Computed values

Crystal  Space group  System  Theory  Remark  Result
clean Ru(0001)  -  reaction Ta(NMe2)5 → C10H29N5Ta* + H* (by C-H scission; Ta(NMe2)5 = pentakis(dimethylamido)tantalum) at a full inhibitor layer of butanethiol (bound by BuSH → C4H9S* + ½ H2; 5.7 per nm²), 1.57 nm² supercell, gas pressure 10 Pa  transition-state theory on r2SCAN+rVV10  not checked against measurements; a surface atom is drawn up, over an unknown barrier; from a constrained structure, not a true saddle; with estimated vibrations  Arrhenius activation energy of the reaction from the adsorbed state (250 °C) 6.25 eV; log10 of the prefactor of the reaction from the adsorbed state in s⁻¹ (250 °C) 9.6; log10 of the rate constant of the reaction from the adsorbed state in s⁻¹ (250 °C) -50.6; log10 of the reaction probability per collision (250 °C) -64.7
gas-phase dissociation Ni(CO)3(thf)⁺ → Ni(CO)3 + THF⁺  -  thf: tetrahydrofuran  ωB97M-V//ωB97X-D3(BJ)  not checked against measurements; the double hybrid and the other functionals disagree  dissociation energy at 0 K 3.13 eV
diamond cubic silicon  -  Ni<sub>Si</sub>, charge +1, spin 1/2, about C3v symmetry, nucleus: Si with 1 Ni at 2.29 Å and 3 Si at 2.35 to 2.39 Å, 2.29 Å from the atom with the most spin, mean of 3 alike  PBEsol on HSE06 geometries  sensitive to the k-mesh; rough, as it's sensitive to the k-mesh; the isotropic part lacks core polarization  isotropic ²⁹Si hyperfine coupling a -8.38 MHz; axial ²⁹Si hyperfine coupling b (A∥ = a + 2b) -3.04 MHz
W/o-ZrO<sub>2</sub>/W stack in short circuit ((001)-oriented Pca2_1 film, (110)-oriented metal)  -  8 cation planes thick, bcc W strained to fit the film, abrupt single-domain model, polarization counted from cubic fluorite, planes counted from the interface that the polarization points away from  r2SCAN+rVV10  not checked against measurements  density of states at the Fermi level in cation plane 1 0.089 per eV per cation; density of states at the Fermi level in cation plane 2 0.0054 per eV per cation; density of states at the Fermi level in cation plane 3 0.00025 per eV per cation; density of states at the Fermi level in cation plane 4 2e-05 per eV per cation; density of states at the Fermi level in cation plane 5 4.7e-05 per eV per cation; density of states at the Fermi level in cation plane 6 0.00056 per eV per cation
gaseous GaMeBr  -  name: bromo(methyl)gallium  B2GP-PLYP-D3(BJ)//ωB97X-D3(BJ)  not checked against measurements  vertical ionization energy 7.91 eV; adiabatic ionization energy 6.82 eV; vertical electron affinity 1.40 eV; adiabatic electron affinity 1.92 eV; anion vertical detachment energy 2.32 eV
Ruddlesden-Popper-type Ba<sub>3</sub>Zr<sub>2</sub>O<sub>7</sub>  -  I4/mmm symmetry, relaxed to zero stress, a ≤ b along the ideal RP parent axes  PBEsol on r2SCAN+rVV10 geometries  not checked against measurements; functionals give different space groups  mean Born effective charge of Ba along a 2.61 e; mean Born effective charge of Ba along b 2.61 e; mean Born effective charge of Ba along c 2.92 e; mean Born effective charge of Zr along a 5.98 e; mean Born effective charge of Zr along b 5.98 e; mean Born effective charge of Zr along c 5.53 e
5-layer MoS<sub>2</sub> with AbA BcB CaC AbA BcB stacking  -  stacking sequence read from the bottom up, capital letters denote anions  optB86b-vdW  not checked against measurements  mean electrostatic potential at layer 2's atoms minus layer 1's (from the bottom) -50.4 mV; mean electrostatic potential at layer 3's atoms minus layer 2's (from the bottom) -59.5 mV; mean electrostatic potential at layer 4's atoms minus layer 3's (from the bottom) -59.7 mV; mean electrostatic potential at layer 5's atoms minus layer 4's (from the bottom) -66.8 mV
the aqueous oxidation of the Si-Si bond of SiH2(OH)-SiH2BH3⁻ (a cluster model of boron-doped silicon) by peracetic acid  -  3 further explicit waters, etchant at 1 mol/L, an alternative to the lowest path found, one-step oxidation  PBE0-D3(BJ)/SMD//B3LYP-D4  this method missed its lab check  Gibbs energy barrier at 25 °C (largest rise from the reactants or any minimum reached first) 85.5 kJ/mol
bond scission of adsorbed SiBr<sub>2</sub>N(CH<sub>3</sub>)<sub>2</sub> that gives N(CH<sub>3</sub>)<sub>2</sub>* and SiBr<sub>2</sub>* on the Si-terminated (10-12) surface of NbSi<sub>2</sub>  -  -  optB88-vdW//rev-vdW-DF2  not checked against measurements  reaction energy (each species adsorbed separately) 0.15 eV
solid Si3O2Cl8 (SMILES Cl[Si](Cl)(Cl)O[Si](Cl)(Cl)O[Si](Cl)(Cl)Cl)  -  molecular crystal, space group Pnma, 4 formula units per primitive cell  rev-vdW-DF2  -  mean Si-Cl bond length 2.032 Å; mean Si-O bond length 1.625 Å; shortest intermolecular Cl-Cl contact 3.45 Å; shortest intermolecular Cl-Si contact 3.84 Å; shortest intermolecular Cl-O contact 3.41 Å
quartz (silica)  P3<sub>2</sub>21  Br<sub>O</sub>, net magnetization 0 μB (q = +1), 1 μB (q = 0)  r²SCAN  one vibration describes it poorly; such barriers missed their lab check, and real ones can be far lower  classical capture barrier from the configuration-coordinate curves (hole capture at charge 0) 0.71 eV
amorphous oxide with a metal composition of In:Ga:Zn = 2:2:1  -  O atom (bonded to 1 In and 2 Ga at 1.88 to 2.11 Å), sample 7, generated by quenching, no defect introduced  r²SCAN  such values missed their lab check; a learned potential made the glass  quadrupole coupling C_Q of ¹⁷O 4.57 MHz; field-gradient asymmetry η 0.20